gas-phase dissociative electron attachment e⁻ + MoCl5(OSiMe3) → MoCl5⁻ + OSiMe3 / B2GP-PLYP-D3(BJ)//ωB97X-D3(BJ) (remark: not checked against measurements) / thermochemical threshold energy at 0 K -0.95 eV
gas-phase dissociative ionization e⁻ + YCl2(NHtBu) → YCl2⁺ + NHtBu + 2 e⁻ / ωB97M-V//ωB97X-D3(BJ) (remark: not checked against measurements) / thermochemical threshold energy at 0 K 10.71 eV
gas-phase dissociative electron attachment e⁻ + Ta(NMe2)2 → Ta(NMe2) + NMe2⁻ / CCSD(T)//ωB97X-D3(BJ) (remark: not checked against measurements) / thermochemical threshold energy at 0 K 3.51 eV
the gas-phase dissociative ionization e⁻ + Cr(CO)4(NMe3) → Cr(CO)3(NMe3)⁺ + CO + 2 e⁻ / ωB97M-V//ωB97X-D3(BJ) (remark: not checked against measurements; far from the other functionals; a ground state's spin is unsure) / thermochemical threshold energy at 0 K 6.85 eV
gas-phase ion-pair formation e⁻ + AlCl2(SMe) → AlCl2⁻ + SMe⁺ (rearranged) + e⁻ / CCSD(T)//ωB97X-D3(BJ) (remark: not checked against measurements) / thermochemical threshold energy at 0 K 9.34 eV
gas-phase dissociative ionization e⁻ + Ge(NH2)(dmamp) → Ge(NH2) + dmamp⁺ (rearranged) + 2 e⁻, dmamp: 1-dimethylamino-2-methyl-2-propoxo / PBE0-D3(BJ)//ωB97X-D3(BJ) (remark: not checked against measurements) / thermochemical threshold energy at 0 K 8.77 eV
the gas-phase dissociative electron attachment e⁻ + WOCl4(thf) → WCl4(thf) + O⁻, thf: tetrahydrofuran / PBE0-D3(BJ)//ωB97X-D3(BJ) (remark: not checked against measurements) / thermochemical threshold energy at 0 K 4.41 eV
the gas-phase dissociative ionization e⁻ + TiCl4(py) → TiCl3(py)⁺ + Cl + 2 e⁻, py: pyridine / B2GP-PLYP-D3(BJ)//ωB97X-D3(BJ) (remark: not checked against measurements) / thermochemical threshold energy at 0 K 9.90 eV
gas-phase dissociative ionization e⁻ + InMe2(SiCl3) → InMe2⁺ + SiCl3 + 2 e⁻ / CCSD(T)//ωB97X-D3(BJ) (remark: not checked against measurements) / thermochemical threshold energy at 0 K 8.70 eV
the gas-phase dissociative ionization e⁻ + NbF5(NHMe2) → NbF5 + HNMe2⁺ + 2 e⁻ / PBE0-D3(BJ)//ωB97X-D3(BJ) (remark: not checked against measurements) / thermochemical threshold energy at 0 K 9.34 eV
gas-phase ion-pair formation e⁻ + AsMe2(NEtMe) → AsMe(NEtMe)⁺ + CH3⁻ + e⁻ / r2SCAN-D4//ωB97X-D3(BJ) (remark: not checked against measurements) / thermochemical threshold energy at 0 K 8.77 eV
gas-phase dissociative electron attachment e⁻ + Nb(iPr)F4 → Nb(iPr)F3⁻ (rearranged) + F / ωB97M-V//ωB97X-D3(BJ) (remark: not checked against measurements; a ground state's spin is unsure) / thermochemical threshold energy at 0 K 4.31 eV